At the LAK + Boltzmann transport with a constant mean free path level, FeB-type hafnium monosilicide (r2SCAN structure, axes b < c < a) (remark: the same calculation in r2SCAN missed its lab check) shows a low-field Hall coefficient R_0 for H ∥ a at T = 295 K of -9.01 ×10⁻¹⁰ m³/C, an ordinary R_H at 295 K (H ∥ b, low-field limit, negative if electron-like) of -22.1 ×10⁻¹⁰ m³/C, an ordinary Hall resistivity per unit field ρ_H/B at 295 K for weak B along c (negative for electron-like conduction) of -3.67 ×10⁻¹⁰ m³/C and a 295 K ordinary Hall coeff. (low field, avg. over directions, − for electrons, + for holes) of -11.6 ×10⁻¹⁰ m³/C. At the r²SCAN + Boltzmann transport with a constant relaxation time level, 1T-rhodium ditelluride (P3̄m1) (r2SCAN structure) (remark: this method missed its lab check on Hall coefficients for a constant mean free path; without dispersion, so weakly bound layers or chains may lie too far apart) shows a low-field Hall coefficient R_0 for H ∥ a at T = 295 K of 0.061 ×10⁻¹⁰ m³/C, an ordinary Hall resistivity per unit field ρ_H/B at 295 K for weak B along c (negative for electron-like conduction) of 1.49 ×10⁻¹⁰ m³/C and a 295 K ordinary Hall coeff. (low field, avg. over directions, − for electrons, + for holes) of 0.538 ×10⁻¹⁰ m³/C.